DFT results

When the (H<sub>i</sub> + Li<sub>Ga</sub>) complex in wurtzite gallium nitride (space group P6<sub>3</sub>mc) (in its lowest form at each charge) is calculated with HSEsol (remark: not checked against measurements), the lowest principal value of the defect elastic dipole, q = -1, Fermi energy at the valence-band maximum (expansion positive) is 3.6 eV, the elastic dipole tensor, middle principal component, q = -1, E<sub>F</sub> at VBM, positive if the defect expands the lattice is 3.6 eV and the largest principal value of the elastic dipole tensor in charge state -1 with the Fermi level at the VBM (positive for lattice expansion) is 6.7 eV.

We ran r²SCAN-D4//ωB97X-D3(BJ) on the gas-phase reaction Hf(MeCp)2(CH3)2 + SiF(OH)(OSiH3)2 → Hf(OSiF(OSiH3)2)(MeCp)(CH3)2 + MeCpH (second reactant: a molecular model of a silanol beside a fluoride; surface modeled: silica; MeCpH: 1-methylcyclopentadiene) (remark: not checked against measurements; part of the path wasn't followed, so the barrier may be higher) and found that its Δ‡H at 298 K (singlet PES, referenced to separated reactants) is 33.4 kJ/mol.

We ran r²SCAN+rVV10 on the etch step (*O)2SiF2 + HCl(g) → (*O)SiClF2 + *OH (HCl breaking the Si-O back bond; once the site has reacted with 1 HF) on α-cristobalite SiO<sub>2</sub>(101) at 4.9 NH<sub>2</sub>/nm² (1.63 nm² cell) (remark: the surface is metastable, as it has a lower form) and found that its product Si-Cl bond length (new bond) is 2.06 angstrom and its product O-H bond length (new bond) is 0.97 angstrom.

When the Ca<sub>Sn</sub> defect in rutile tin dioxide (charge +1, spin 3/2, about Cs symmetry, nucleus: Sn with 6 O at 1.97 to 2.14 Å, 2.14 Å from the atom with the most spin) is calculated with PBEsol on HSE06 geometries (remark: the ground state is unsure; not a gapped ground state in this method), the local spin population from Voronoi analysis is -0.007 electrons.

We ran rev-vdW-DF2 on the transition state for diffusion of F into the Ru/Si-terminated CsCl-type RuSi(110) surface (the most weakly bound atom of an adsorbed layer of 9.6 F atoms/nm² (7 per cell), with the others left on the surface, between its most stable site up to 2.15 Å deep and that 2.15 to 4.3 Å deep) (remark: the saddle leads to a state with a displaced host atom) and found that its height h of F above the top atoms of the bare surface is -1.56 angstrom, its distance between F and the closest Si atom is 1.67 angstrom, its r(F···F) to the closest other F in the layer is 3.18 angstrom and its F Bader charge is -0.90 e.

When the reaction H2O(g) → O(surface) + H2(g) on O-adsorbed cubic TaN(100) (θ = 10.4 O/nm², initially adsorbate-free surface) (0.77 nm² cell) is calculated with r²SCAN+rVV10 (remark: not checked against measurements; a lower structure may exist; a rebuilt layer, which a real surface needn't reach; r2SCAN+rVV10's magnetism here may be an artefact; the slab may be too thin; the starting surface has a lower form), the mean differential reaction energy over the range from zero to this coverage is -2.07 eV.

When an ordered monolayer of the carboxylic acid C8H8O2 (R-COOH → RCOO* + ½ H2, R = benzyl) on unmodified silver (111) (4.63 molecules per nm², 2 per cell) is calculated with rev-vdW-DF2 (remark: this kind of calculation missed its lab check; such tilts were far too large), the mean θ<sub>tilt</sub> (tail axis to surface normal) is 30 degrees.

We ran HSE06 on r²SCAN geometries on an O atom (bonded to 2 Ga and 1 Zn at 1.84 to 1.96 Å) in amorphous Ga-Zn mixed oxide with a molar Ga-to-Zn ratio of 5:1 (defect-free, quenched sample 6) (remark: such values missed their lab check; a learned potential made the glass) and found that its ¹⁷O QCC (C_Q) is 3.91 MHz.

When Ti diffusion along the coincidence interface of Cu(111) with two sheets of graphene (matched at 12:13 surface cells, rotated by 16.1°, graphene strained by -1.5% and -1.5%) is calculated with rev-vdW-DF2 (remark: the same calculation in r2SCAN missed its lab check; an idealized interface), the energy of substitutional Ti relative to the lowest-energy Ti configuration there is 0.00 eV, the substitutional titanium–copper vacancy pair energy relative to the most stable titanium state there is 0.69 eV and the ΔE<sub>int</sub> for Ti (interstitial or interstitialcy, relative to the most stable Ti state there) is 0.70 eV.

We ran rev-vdW-DF2 on a bilayer of HfSSe (Se-Hf-S from the bottom) on SnS2 in AbC BaC stacking (sites lettered from the bottom, anions in capitals, strained to a common lattice) (remark: not checked against measurements; sensitive to the choice of valence shells) and found that its E<sub>tot</sub> − E<sub>tot</sub>(AbC AcB stacking) is -8.10 meV per unit cell and its distance from the top atomic plane of the lower layer to the bottom atomic plane of the upper layer is 3.006 angstrom.

We ran rev-vdW-DF2 on Cu(hfac)(cod) adsorbed on Al-terminated θ-CuAl2(001) precovered with 15.9 Al per nm² (1.83 nm² cell, cod: 1,5-cyclooctadiene, hfac: hexafluoroacetylacetonate) (remark: this method missed its lab check on clean surfaces; the surface itself rearranges) and found that its adsorption energy, with more negative values meaning stronger binding is -2.92 eV.

When the reaction HF(g) → F(surface) + 1/2 H2(g) on reconstructed clean C54-TiSi<sub>2</sub>(001) after adsorption of 30.6 F per nm² (1.57 nm² cell) is calculated with rev-vdW-DF2//r²SCAN+rVV10 (remark: not checked against measurements; a rebuilt layer, which a real surface needn't reach), the mean differential reaction energy over the range from zero to this coverage is -1.28 eV.

We ran LAK on r²SCAN geometries on an O atom (bonded to 1 In and 2 Ga; 2.39 Å from the defect) at an O vacancy (charge 0; the missing O was bonded to 1 In and 2 Ga; nearest metals Ga at 1.5 Å, In at 1.8 Å, Ga at 2.3 Å, Ga at 3.2 Å and Ga at 3.4 Å) in amorphous In-Ga mixed oxide with a molar In-to-Ga ratio of 1:5 (remark: such values missed their lab check; a learned potential made the glass) and found that its ¹⁷O QCC (C_Q) is 5.16 MHz.

When the reaction F* + SiMe3* → SiMe3F (ligand's removal by a reducing agent's fragment; following SiMe3F → SiMe3* + F*; the grafted Si is bonded to one Ir of the surface) on unpassivated Ir(111) surface (1.02 nm² cell) is calculated with transition-state theory on RPBE//r²SCAN+rVV10 (remark: not checked against measurements), the log10 k (k in s⁻¹) at 100 °C is 4.0, the log10 k (k in s⁻¹) at 200 °C is 5.9, the log10 k (k in s⁻¹) at 300 °C is 7.1 and the log10 k (k in s⁻¹) at 400 °C is 8.0.

We ran LAK with a full core hole on r²SCAN geometries on an O atom (neighbours Ga at 1.90 Å (which has 5 O), Ga at 1.91 Å (5 O), In at 2.15 Å (5 O)) in amorphous In-Ga mixed oxide with a molar In-to-Ga ratio of 1:2 (defect-free, quenched sample 5, 1 eV broadening, energy scale calibrated to ZnO's measured peak) (remark: not checked against measurements; a learned potential made the glass) and found that its O K-edge σ<sub>abs</sub> at peak 1 of 3 is 1.02 Mb, its O K-edge absorption cross section at the 2nd of 3 peaks is 0.58 Mb and its photoabsorption cross-section σ at the 3rd of 3 O K-edge peaks is 0.86 Mb.

When an In atom (bonded to 5 O; to 4 O without the defect; 2.49 Å from the defect) at an O vacancy (charge +2; the missing O was bonded to 2 In and 1 Ga; nearest metals Ga at 2.0 Å, In at 2.2 Å, In at 2.5 Å, Ga at 3.3 Å and Zn at 3.6 Å) in amorphous In-Ga-Zn-O (In:Ga:Zn = 2:1:2) is calculated with r²SCAN (remark: such values missed their lab check, which had only other elements; a learned potential made the glass; includes a lasting rearrangement of the glass; the sign means little, as η is near 1), the C_Q (e²qQ/h) of ¹¹⁵In is 281 MHz and the asymmetry η<sub>Q</sub> of the quadrupole coupling tensor is 0.98.

When an individual Hf adatom at the Rh(111) B-step with triangular microfacets is calculated with RPBE (remark: the same calculation in r2SCAN+rVV10 missed its lab check on metal adatoms), the E<sub>ads</sub> at the step foot (vs. free atom, negative = bound) is -7.658 eV.

When C on O's site in β-Ga2O3 (space group C2/m) (charge -1, spin 1/2, on the O site with 3 Ga at a mean 1.87 Å, about Cs symmetry, nucleus: Ga with 1 C at 1.87 Å and 3 O at 1.87 to 1.91 Å, 1.87 Å from the atom with the most spin, mean of 2 alike) is calculated with PBEsol on HSE06 geometries (remark: the isotropic part lacks core polarization), the isotropic hyperfine parameter a(⁶⁹Ga) is -170 MHz and the dipolar hyperfine coupling T(⁶⁹Ga) (A∥ = A<sub>iso</sub> + 2T) is 7.08 MHz.

We ran GGA-PBEsol on an ordered alloy with Ge substituting for 1 of 8 Ga atoms in gallium arsenide (space group F-43m) (neutral Ga7GeAs8 cell of symmetry F-43m, in shear on (111) along [11-2], other stresses relaxed) and found that its true shear stress at a shear strain of 21% is 3.29 GPa, its true shear stress at a shear strain of 24.5% is 3.65 GPa, its true shear stress at a shear strain of 28% is 3.94 GPa, its true shear stress at a shear strain of 31.5% is 4.09 GPa, its true shear stress at a shear strain of 33.4% is 4.10 GPa and its true shear stress at a shear strain of 35% is 4.09 GPa.

When Hf–O bond cleavage in the hafnium silicate cluster model Hf(OSiH<sub>3</sub>)<sub>2</sub>(OH)–OSiH<sub>3</sub> by HF with H<sub>3</sub>O⁺ in aqueous solution (3 further explicit waters, etchant at 1 mol/L, its parts already together, a path on which the metal first binds the new group) is calculated with PBE0-D3(BJ)/SMD//B3LYP-D4 (remark: this method missed its lab check; the metal has fewer neighbors than in many solids, so may react far more easily than its film; the metal may hold too few waters; ωB97M-V's barriers on metals are below measured ones; forms with a further bridge, which can be much lower, were left out), the Gibbs free energy of activation ΔG‡ at 25 °C for the greatest climb from the reactants or any previously reached minimum (whether or not on the path) is 37.2 kJ/mol and the log10 of the reaction rate per bond in 1/s from the Eyring equation at 25 °C with the preassociated etchant complex at 1 M is 6.3.

We ran rev-vdW-DF2 on the band of the antisymmetric Al-C stretch of CH3 bonded to Al (mixed with the skeletal bend at Al bonded to two C and two O; one mode per cell) at the reacting site before the step AlMe2* → AlMe* + Me* (earlier: AlMe3 monomer dissociates at its bond to Me) on bare amorphous InGaZnO4 (1.2 nm² cell) (remark: one small patch, and a learned potential made the glass) and found that its d<sub>avg</sub> of the bonds involved in the stretching mode is 1.981 angstrom.

We ran rev-vdW-DF2 on the reaction Si3H8* → SiH3SiHSiH3* + H* on Sc/Si-terminated ScSi(010) (axes c < a < b) (remark: not checked against measurements) and found that its reaction energy with each species adsorbed separately is -0.12 eV.

When near-interface V_Ga, fully strained (pseudomorphic) Al<sub>0.25</sub>Ga<sub>0.75</sub>N on GaN(0001) (3.6 Å into the GaN from interface 1, the Ga face, (0001), of GaN against Al0.25Ga0.75N, at a site bonded to 4 N, Fermi level at the VBM of GaN, against α-Ga) is calculated with HISS (remark: one site in one model; the defect moves or rebonds away from this site; a hybrid's energy for a metal is a doubtful reference; not checked against measurements), the formation energy (q = +3) is 4.80 eV and the formation energy (q = +2) is 6.37 eV.

When the reaction O-H* + Sb(NMe2)3 → O-Sb(NMe2)2* + HNMe2 (first ligand exchange) on hydroxylated α-Al2O3(0001), with 15.3 bridging OH per nm² (1.37 nm² cell) is calculated with HSE06-D3(BJ)//r²SCAN+rVV10 (remark: r2SCAN+rVV10 missed its lab check on barriers), the activation energy from the adsorbed state is 0.74 eV, the TS energy vs. separated reactants is -0.26 eV and the reverse activation energy from the adsorbed products is 0.44 eV.